{"compound": "Zr2S3Se", "space_group": "Fmm2", "system": "at a pressure of 8 GPa", "method": "vdW-DF", "density of states within about 0.2 eV of the Fermi level [states/eV per atom]": 0.424}
{"compound": "tiemannite (mercury selenide)", "experiment": "formation enthalpy -0.306 eV/atom (cubic)", "method": "LDA", "formation energy [eV/atom]": -0.22}
{"compound": "Sc6MgZnO2", "space_group": "Fm-3m", "method": "PBEsol", "calculated band gap [eV]": 0.00}
{"compound": "BaLa2FeS5", "space_group": "I4/mcm", "system": "AFM, alternating (101) planes", "method": "r2SCAN", "net magnetic moment [μB/atom]": 0.00}
{"compound": "BaMgAg2V2O8", "space_group": "P-3", "method": "N12-SX", "calculated band gap [eV]": 4.26}
{"compound": "Ni3SbI3", "space_group": "Pm", "method": "HSE12", "calculated band gap [eV]": 0.00}
{"compound": "C5N4", "space_group": "R3c", "system": "+4.5% shear, axes [1-100] and [11-20]", "method": "HSE06+D3", "remark": "doubtful", "hole mass (harmonic mean over directions) [m_e]": 3.062}
{"compound": "Rh4NiPtAl6", "space_group": "C2/m", "method": "PBEsol", "elastic Debye temperature [K]": 452.1}